4H-SiC, Ta in an interstitial position (Ta(i)), spin-polarized, total moment 0 μB at charge state +1 and 1 μB at charge state 0 / HISS (remark: this method missed its lab check) / transition level above valence band (+1/0): 2.76 eV / transition level below conduction band (+1/0): 0.93 eV
CuAu-ordered Ga0.5Al0.5As, Ta incorporated on the Al sublattice (Ta(Al)), alloy with ordered site occupancies / G0W0@r2SCAN + r2SCAN relaxation energies (remark: spin-orbit coupling matters here, and is left out; less sure for a partly filled d or f shell; not converged with the cell's size; not checked against measurements) / transition level above valence band (+2/+1): 0.49 eV
ZnSe, Al in an interstitial position (Al(i)) / r2SCAN with HSE06 band edges + a hydrogenic model with r2SCAN's band mass (remark: a lower state may be missing; the host's gap may be too narrow; the guest may have taken a host atom's site) / transition level above valence band (+1/0): 2.40 eV / transition level below conduction band (+1/0): 0.02 eV
interstitial Cu in amorphous Nb2O5, lowest-energy site per supercell, averaged over supercells / r2SCAN (remark: not checked against measurements; a learned potential made the glass) / transition level above valence band (+2/+1): 2.02 eV
2H-WSe2, Al in an interstitial position (Al(i)) / DD-RSH-CAM + a hydrogenic model with r2SCAN's band mass (remark: a lower state may be missing; this method missed its lab check) / transition level above valence band (+1/0): 1.45 eV / transition level below conduction band (+1/0): 0.06 eV
zinc-blende GeSi in F-43m, interstitial N / HSE06 (remark: a lower state may be missing; this method missed its lab check) / transition level above valence band (+1/0): 0.35 eV / transition level below conduction band (+1/0): 0.74 eV / transition level above valence band (0/-1): 0.62 eV / transition level below conduction band (0/-1): 0.47 eV
substitutional Zn on the Sn site in a freestanding puckered SnSe monolayer / HSE06 (remark: the defect holds the carrier little better than the perfect sheet does; such values missed their lab check) / transition level above valence band (0/-2): 1.63 eV / transition level below conduction band (0/-2): -0.03 eV / transition level relative to the vacuum level (0/-2): -3.14 eV
MgO, Al in an interstitial position (Al(i)) / G0W0@r2SCAN + r2SCAN relaxation energies (remark: a lower state may be missing; the host's gap may be too narrow; not converged with the cell's size; not checked against measurements) / transition level above valence band (+2/+1): 5.56 eV
H on Se's site in free-standing monolayer 1T-PtSe2 / r2SCAN+rVV10 with spin–orbit coupling (remark: such values missed their lab check) / transition level above valence band (+1/0): 0.19 eV / transition level below conduction band (+1/0): 1.21 eV / transition level relative to the vacuum level (+1/0): -5.56 eV / transition level above valence band (0/-1): 1.04 eV / transition level below conduction band (0/-1): 0.36 eV / transition level relative to the vacuum level (0/-1): -4.72 eV
rutile TiO2, W in an interstitial position (W(i)) / G0W0@r2SCAN + r2SCAN relaxation energies (remark: a lower state may be missing; the guest may have taken a host atom's site; spin-orbit coupling matters here, and is left out; less sure for a partly filled d or f shell; an unsure finite-size correction; the host's gap is unsure; not converged with the cell's size; not checked against measurements) / transition level above valence band (+6/+4): 2.68 eV
ZnTe, C incorporated on the Zn sublattice (C(Zn)) / r2SCAN+rVV10 with HSE06 band edges (remark: spin-orbit coupling matters here, and is left out) / transition level above valence band (+1/0): 0.53 eV / transition level below conduction band (+1/0): 1.80 eV / transition level above valence band (0/-2): 1.67 eV / transition level below conduction band (0/-2): 0.65 eV
2H-MoS2 in P63/mmc, No. 194, Ni in an interstitial position (Ni(i)) / r2SCAN+rVV10 with HSE06 band edges (remark: a lower state may be missing; less sure for a partly filled d or f shell) / transition level above valence band (+1/0): 0.19 eV / transition level below conduction band (+1/0): 1.29 eV
quartz (SiO2) in P3221, No. 154, F–C defect pair (F(O)–C(Si)), ground-state configuration in each charge state / r2SCAN (remark: its two charges lie on unlike sites or axes; not checked against measurements) / transition level above valence band (+1/0): 4.17 eV / pressure coefficient of the transition level's height above the valence band (+1/0): 86 meV/GPa / pressure coefficient of the transition level's depth below the conduction band (+1/0): 7 meV/GPa
GaN, vacancy–Si defect pair (V(N)–Si(Ga)), spin-polarized, total moment 0 μB at charge state +2 and 1 μB at charge state +1 / DD-r2SCAN (remark: the pair isn't bound at some charges) / transition level above valence band (+2/+1): 2.48 eV / transition level below conduction band (+2/+1): 1.21 eV
beta-Si3N4 in P63/m, C on Si's site next to interstitial H, net spin 1 μB at charge 0 and 0 μB at charge -1, in a metastable form at charge 0 / HISS (remark: it has rearranged away from the named sites; one charge is never the lowest (negative U); this method missed its lab check) / transition level above valence band (0/-1): 2.31 eV / transition level below conduction band (0/-1): 4.32 eV
bixbyite In2O3 in Ia-3, No. 206, Au in an interstitial position (Au(i)) / DD-RSH-CAM + a hydrogenic model with r2SCAN's band mass (remark: a lower state may be missing; spin-orbit coupling matters here, and is left out; less sure for a partly filled d or f shell; the host's gap may be too wide; this method missed its lab check) / transition level above valence band (+1/0): 3.65 eV / transition level below conduction band (+1/0): 0.03 eV